Simulation summary

At the r²SCAN level, an O atom (neighbours Ga at 1.85 Å (which has 4 O), Zn at 1.89 Å (3 O), Zn at 1.98 Å (4 O); 3.93 Å from the defect) at an O vacancy (charge +2; the missing O was bonded to 2 Ga and 1 Zn; nearest metals Zn at 1.8 Å, Ga at 2.2 Å, Ga at 2.3 Å, Zn at 2.9 Å and Zn at 3.4 Å) in amorphous form of InGaZnO4 (remark: such values missed their lab check; a learned potential made the glass) shows an oxygen-17 quadrupolar coupling C_Q of 5.23 MHz and a ηQ of 0.24.